First-principles data

Task: estimate the r2SCAN meta-GGA result for C interstitial near SiO2 on polar-face 4H-SiC (2.4 Å into the 4H-SiC from interface 2, the C face, (000-1), of 4H-SiC against SiO2, bonded to 2 C at charge +2, bonded to 2 C + 2 Si at charge -2) (remark: one site in one model; the same calculation in HSE06 missed its lab check).
Answer: +2/+1 trap level above the valence band edge of 4H-SiC 0.75 eV, +1/0 trap level above the valence band edge of 4H-SiC 1.04 eV and 0/-1 trap level above the valence band edge of 4H-SiC 2.37 eV